Computed values

Ca2IrO4 (I4/mmm, #139) by SevenNet-l3i5 (machine-learned potential) => C44 48.17 GPa, Poisson's ratio (Hill) 0.346, polycrystalline longitudinal sound velocity 6.056 km/s, transverse wave speed cT in a polycrystalline solid 2.938 km/s, θD^el 416.9 K
BaYSe2F (P4/mmm, #123) by PET-MAD-S 1.6+D3(BJ) (machine-learned potential) => C44 18.95 GPa, Poisson's ratio (Hill) 0.263, polycrystalline longitudinal sound velocity 4.562 km/s, transverse wave speed cT in a polycrystalline solid 2.588 km/s, θD^el 285.6 K
Nb7Pb (I4/mmm, #139) by MACE-MPA-0 (machine-learned potential) => C44 35.85 GPa, Poisson's ratio (Hill) 0.400, polycrystalline longitudinal sound velocity 4.883 km/s, transverse wave speed cT in a polycrystalline solid 1.995 km/s, θD^el 252.9 K
LiRuSi2O6 (R3, #146) by CHGNet 0.3.0 (machine-learned potential) => C44 81.69 GPa, Poisson's ratio (Hill) 0.322, polycrystalline longitudinal sound velocity 8.079 km/s, transverse wave speed cT in a polycrystalline solid 4.144 km/s, θD^el 672.2 K
K3MnCl5 (I4/mcm) by DFT (PBEsol) => C44 10.89 GPa, highest spin moment of any atom 4.196 μ_B, Poisson's ratio (Hill) 0.274, polycrystalline longitudinal sound velocity 3.328 km/s, transverse wave speed cT in a polycrystalline solid 1.856 km/s, θD^el 203.9 K
NbRu2Li (Fm-3m), on the lattice of NbRu2Zn by DFT (PBEsol) => C44 60.50 GPa, Poisson's ratio (Hill) 0.338, polycrystalline longitudinal sound velocity 5.346 km/s, transverse wave speed cT in a polycrystalline solid 2.648 km/s, θD^el 364.8 K
CuAu-ordered In0.5Ga0.5Sb (P-4m2, #115) by r2SCAN meta-GGA => C44 34.55 GPa, Poisson's ratio (Hill) 0.261, empirically estimated Vickers hardness 4.067 GPa, polycrystalline longitudinal sound velocity 3.873 km/s, transverse wave speed cT in a polycrystalline solid 2.202 km/s, θD^el 229.6 K
Li2CdGe (Fm-3m, #225) by rVV10 => C44 36.63 GPa, Poisson's ratio (Hill) 0.310